Computed values

Q: What does RPBE//rev-vdW-DF2 give for the reaction Rh(CH2CHCHCH2)(Cp)* → Rh(cyclo[CCHCHCHCH])(CH2CHCHCH2)* + H* on Rh(100) (remark: this method puts whole depositions too far uphill; an adsorbate's ring lies on the surface, and has nearly left its metal)?
A: The surface reaction energy ΔE, each adsorbate in its own cell is -0.80 eV.

Task: estimate the r2SCAN+rVV10//rev-vdW-DF2 result for the reaction Ir(MeCp)(chd)* → Ir(chd)* + (MeCp)* on Ir(100) (chd: 1,3-cyclohexadiene) (remark: this method puts whole depositions too far uphill; an adsorbate's ring lies on the surface, and has nearly left its metal).
Answer: surface reaction energy ΔE, each adsorbate in its own cell -1.21 eV

Task: estimate the optB88-vdW//rev-vdW-DF2 result for *N₂O → *N₂ + *O on Ru(0001) predosed with chlorine to 5.9 atoms nm⁻² (surface cell area 1.02 nm²) (remark: not checked against measurements).
Answer: surface reaction energy ΔE, each adsorbate in its own cell -3.02 eV

Task: estimate the RPBE//r2SCAN+rVV10 result for the etch step (*O)SiF3 + HF(g) + NH3(g) → *OH + NH3(g) + SiF4(g) (HF breaking the last Si-O back bond, with NH3 as the proton's relay; once the site has reacted with 2 HF) on α-cristobalite SiO2(101) with 4.9 single silanols per nm² (1.63 nm² cell) (remark: not checked against measurements).
Answer: E_rxn, isolated reactants to isolated products -0.47 eV, final-state energy before desorption, relative to the separated reactants -0.41 eV and combined desorption energy of the two gas-phase products -0.06 eV

Task: estimate the optB88-vdW//rev-vdW-DF2 result for the reaction Al(EtCp)(CH3)* → Al(EtCp)* + CH3* on Al-terminated NiAl(100) (remark: this method puts whole depositions too far uphill; an adsorbate's ring lies on the surface, and has nearly left its metal).
Answer: surface reaction energy ΔE, each adsorbate in its own cell -0.33 eV

Task: estimate the r2SCAN+rVV10 result for the reaction Sn-O + HCl → Sn-Cl + H-O of one molecule with one Sn-O bond in vitreous SnO₂ (one bond chosen as representative, 2.07 Å long, coordination 5 O at the attacked Sn and 3 Sn at the leaving O, angles to the bond at that O 113° and 128°) (remark: this method missed its lab check on reaction energies; a learned potential made the glass; other bonds change too; the search is unsure in glasses with a metal; the molecule falls apart with no barrier; the attacked bond doesn't fully break; includes a lasting rearrangement of the glass).
Answer: overall reaction energy from the free gas molecule and guest-free glass to the product (negative if downhill) 2.42 eV

Q: What does r2SCAN+rVV10//rev-vdW-DF2 give for the reaction Al(N(CH3)2)3Cl* → Al(N(CH3)2)2Cl* + N(CH3)2* on Al/Cu-terminated η2-CuAl(001) (axes b < c < a) (remark: this method puts whole depositions too far uphill)?
A: The surface reaction energy ΔE, each adsorbate in its own cell is 0.05 eV.

Task: estimate the rev-vdW-DF2 on r2SCAN+rVV10 geometries result for the reaction La-O + NH3 → La-NH2 + H-O of one molecule with one La-O bond in vitreous La₂Si₂O₇ (averaged over 3 representative bonds) (remark: the same calculation in r2SCAN+rVV10 missed its lab check on reaction energies; a learned potential made the glass; the search is unsure in glasses with a metal; at some sites the attacked bond doesn't fully break; at some sites it includes a lasting rearrangement of the glass).
Answer: overall reaction energy from the free gas molecule and guest-free glass to the product (negative if downhill) 1.23 eV

Q: What does r2SCAN+rVV10//rev-vdW-DF2 give for the reaction Al(iPr-amd)(CH3)* → Al(CH3)* + iPr-amd* on Co(0001) (iPr-amd: N,N'-diisopropylacetamidinate) (remark: this method puts whole depositions too far uphill)?
A: The surface reaction energy ΔE, each adsorbate in its own cell is 0.10 eV.

Task: estimate the r2SCAN+rVV10//rev-vdW-DF2 result for SiBr₂Cl* → SiBrCl* + Br* on the Sc/Si-terminated ScSi(010) surface (lattice constants c < a < b) (remark: not checked against measurements).
Answer: surface reaction energy ΔE, each adsorbate in its own cell -1.34 eV

Task: estimate the r2SCAN on r2SCAN+rVV10 geometries result for the reaction Ca-O + H2 → Ca-H + H-O of one molecule with one Ca-O bond in vitreous CaMgSi₂O₆ (one 2.47-Å bond chosen as typical, the Ca under attack bonded to 5 O, the departing O to 1 Si, 2 Mg and 1 Ca at 92°, 97° and 117° to that bond) (remark: the same calculation in r2SCAN+rVV10 missed its lab check on reaction energies; a learned potential made the glass; other bonds change too; the search is unsure in glasses with a metal; includes a lasting rearrangement of the glass).
Answer: overall reaction energy from the free gas molecule and guest-free glass to the product (negative if downhill) 2.40 eV

Task: estimate the r2SCAN+rVV10 result for the etch step *Ni + *Cl → NiCl(g) (the Ni is an adatom, and takes Cl from the terrace) on Ni(111) with 1.2 Cl per nm² on its terrace (0.83 nm² cell) (remark: not checked against measurements; the open-shell product is less sure).
Answer: reaction energy to the separated products 3.62 eV, E_des of the gaseous product 3.55 eV and E_des (from the most stable adsorbed form found) 3.63 eV

Task: estimate the RPBE//rev-vdW-DF2 result for the reaction WH2Cp2* + O* → WH2(Cp)* + cyclo[CH(O)CHCHCHCH]* on W(110) (remark: this method puts whole depositions too far uphill; an adsorbate's ring lies on the surface, and has nearly left its metal).
Answer: surface reaction energy ΔE, each adsorbate in its own cell 0.89 eV

Task: estimate the rev-vdW-DF2 result for the reaction Pt(Cp)* + H* → Pt* + CpH* on Pt(111) (remark: this method puts whole depositions too far uphill).
Answer: surface reaction energy ΔE, each adsorbate in its own cell 0.21 eV

Task: estimate the RPBE//rev-vdW-DF2 result for bond scission in adsorbed C₂H₅ yielding C₂H₄* + H* on the Si/Ti-terminated (131) plane of the C54 polymorph of TiSi₂ (Miller indices for a < b < c) (remark: not checked against measurements).
Answer: surface reaction energy ΔE, each adsorbate in its own cell 0.28 eV

Q: What does rev-vdW-DF2//r2SCAN+rVV10 give for the etch step (*Si)2SiCl2 + HCl(g) → (*Si)SiCl3 + *SiH (HCl breaking the Si-Si back bond; once the site has reacted with 1 HCl) on Cl-covered Si₀.₅Ge₀.₅(100) surface (2×1, 1 Cl on each dimer atom) (Si site with initial bond lengths Si–Cl 2.06 and 2.07 Å, Si–Si 2.36 and 2.38 Å, cleavage of the 2.38 Å bond, 1.22 nm² surface cell) (remark: not checked against measurements; includes the strain of a crowded layer; one random arrangement of the alloy; other bonds change too)?
A: The E(product) − E(separated reactants) is 0.63 eV.

Q: What does ωB97M-V//r2SCAN+rVV10 give for the reaction C2H5* + H* → C2H6(g) (recombinative desorption) at two bonded surface atoms (Ga-C2H5 and As-H) on otherwise bare GaAs(110) (1.35 nm² surface cell) (remark: not checked against measurements)?
A: The reaction energy to the separated products is -0.07 eV, the E_rxn, adsorbed final state, no desorption is -0.38 eV and the product desorption energy is 0.31 eV.

Task: estimate the PBE0-D3(BJ) on r2SCAN+rVV10 geometries result for the reaction As-As + HCl → As-Cl + H-As of one molecule with one As-As bond in vitreous As₂Se₃ (averaged over 3 representative bonds) (remark: the same calculation in r2SCAN+rVV10 missed its lab check on reaction energies; a learned potential made the glass; many such bonds gave no path; at some sites the attacked bond doesn't fully break).
Answer: overall reaction energy from the free gas molecule and guest-free glass to the product (negative if downhill) 0.24 eV

Task: estimate the RPBE//rev-vdW-DF2 result for SiH₂Cl₂* → SiH₂Cl* + Cl*, Co/Si-terminated CoSi(100), 3.2 Me-amd nm⁻² precoverage (1.56 nm² cell, Me-amd: N,N'-dimethylacetamidinate) (remark: not checked against measurements; it may split as it lands; the layer rearranges into a lower form than its reference; the layer has a lower arrangement that the search missed).
Answer: surface reaction energy ΔE, each adsorbate in its own cell 0.41 eV

Q: What does HSE06-D3(BJ)//r2SCAN+rVV10 give for the etch step (*Ge)(*GeF)GeF2 + Cl(g) → (*Ge)GeClF2 + *GeF• (Cl• breaking the Ge-Ge chain bond; once the site has reacted with 1 F2) on F-terminated Ge(110) with one F per top-layer Ge atom (1.36 nm² surface cell) (remark: not checked against measurements; without the halogen atom's spin-orbit coupling)?
A: The E(product) − E(separated reactants) is -1.80 eV.

Q: What does HSE06-D3(BJ)//r2SCAN+rVV10 give for the reaction PH3(g) → PH2* + H* (dissociative adsorption) at the two atoms of one dimer (bare As and bare As) on clean AlAs(001)-c(4×4)β (the dimer is the middle one of its block, 1.28 nm² cell) (remark: not checked against measurements; other bonds change too)?
A: The energy of reaction from isolated reactants to product is 0.96 eV.

Task: estimate the r2SCAN+rVV10 result for the ligand transfer O* + CCl4 → O-CCl3* + Cl*, which hands Cl to a top Sc atom (originally bonded to 5 O) on bare bixbyite Sc2O3(111) (1.67 nm² cell) (remark: not checked against measurements; the ligand ends on another atom).
Answer: E(product) − E(separated reactants) -3.39 eV

Q: What does r2SCAN on r2SCAN+rVV10 geometries give for the reaction Si-H + HBr → Si-Br + H2 of one molecule with one Si-H bond in silicon-rich hydrogenated amorphous silicon nitride (SiN:H) with 13% H (modelled as Si52N56H16) (at one 1.48 Å bond picked for a low transition state, with the attacked Si bonded to 1 H and 3 N, and the leaving H to 1 Si) (remark: the same calculation in r2SCAN+rVV10 missed its lab check on reaction energies; the glass is a bond-switching model)?
A: The E(reacted glass) + E(gas-phase by-product) − E(pristine glass) − E(gas-phase reactant) is -0.41 eV.

Q: What does RPBE//rev-vdW-DF2 give for SiFI* → SiI* + F* on the Si-terminated Mo₅Si₃(110) surface (remark: not checked against measurements)?
A: The surface reaction energy ΔE, each adsorbate in its own cell is 0.25 eV.

Task: estimate the ωB97M-V//r2SCAN+rVV10 result for the etch step *HfF4 + *O + HF(g) + H2O(g) → *HfF4-F + *O-H + H2O(g) (HF splitting its H-F bond over HfF4 and O, with H2O as the proton's relay) on fluorine-terminated m-HfO₂(1̄11) with a F surface density of 18.3 nm⁻² (Hf site with initial d(Hf–O) = 1.96, 1.98, 2.22 Å and d(Hf–F) = 2.01, 2.05, 2.14, 2.34 Å, 1.31 nm² supercell) (remark: not checked against measurements; an adsorbed atom ends beneath the surface; other bonds change too; the surface is metastable, as it has a lower form).
Answer: most favorable ΔEr among the sites examined, with reactants and products both at infinite separation -0.07 eV

Q: What does optB88-vdW//rev-vdW-DF2 give for the reaction TaH3(NH3)Cp2* → TaH3Cp2* + NH3* on N-terminated ε-TaN(10-11) (remark: this method puts whole depositions too far uphill; an adsorbate's ring lies on the surface, and has nearly left its metal)?
A: The surface reaction energy ΔE, each adsorbate in its own cell is -1.57 eV.

Q: What does RPBE//rev-vdW-DF2 give for CH₂C* → CHC* + H* on Si/Ti-terminated Ti₅Si₃(0001) (remark: not checked against measurements; the program warned about an electronic state; an adsorbed atom has sunk below the surface)?
A: The surface reaction energy ΔE, each adsorbate in its own cell is -1.95 eV.

Task: estimate the PBE0-D3(BJ) on r2SCAN+rVV10 geometries result for the reaction Si-N + CH3OH → Si-OCH3 + H-N of one molecule with one Si-N bond in non-crystalline SiOCN with 11 atom % H (represented by Si₄₀O₄₀N₁₈C₁₀H₁₄) (one reaction site chosen for its low-lying saddle point, scissile bond 1.72 Å, target Si with a first shell of 1 O and 3 N, leaving N with 1 H and 2 Si at 116° and 116° to the scissile bond) (remark: the same calculation in r2SCAN+rVV10 missed its lab check on reaction energies; the glass is a bond-switching model; the attacked bond doesn't fully break).
Answer: overall reaction energy from the free gas molecule and guest-free glass to the product (negative if downhill) -0.65 eV

Q: What does rev-vdW-DF2 give for the reaction CH3C(CH)O* → CH3CCH* + O* on Co/Si-terminated CoSi2(110) (remark: not checked against measurements)?
A: The surface reaction energy ΔE, each adsorbate in its own cell is -1.07 eV.

Q: What does RPBE//rev-vdW-DF2 give for the reaction ZrF4* + Si* → ZrF3* + SiF* on Si-terminated ZrSi2(021) (axes c < a < b) (remark: this method puts whole depositions too far uphill)?
A: The surface reaction energy ΔE, each adsorbate in its own cell is -0.49 eV.

Task: estimate the PBE0-D3(BJ) on r2SCAN+rVV10 geometries result for the reaction Ge-Ge + HCl → Ge-Cl + H-Ge of one molecule with one Ge-Ge bond in vitreous GeSe (at one 2.52 Å bond picked as typical, with the attacked Ge bonded to 4 Ge, and the leaving Ge to 2 Se and 2 Ge at angles of 85°, 114° and 120° to the bond) (remark: the same calculation in r2SCAN+rVV10 missed its lab check on reaction energies; a learned potential made the glass; other bonds change too).
Answer: overall reaction energy from the free gas molecule and guest-free glass to the product (negative if downhill) 1.18 eV

Q: What does optB88-vdW//rev-vdW-DF2 give for the reaction Ni(Cp)* → Ni* + (Cp)* on Al-terminated Ni2Al3(10-11) (remark: this method puts whole depositions too far uphill)?
A: The surface reaction energy ΔE, each adsorbate in its own cell is 0.59 eV.